| crystal | space group | functional | energy above hull [meV/atom] | cohesive energy [eV/atom] | density [g/cm³] | net moment [μB per formula unit] | formation energy with spin-orbit coupling [eV/atom] |
|---|---|---|---|---|---|---|---|
| Cm(OH)2Cl | P21/m | DFT-r2SCAN | 0.0 | 4.77 | 7.01 | 0.00 | -2.185 |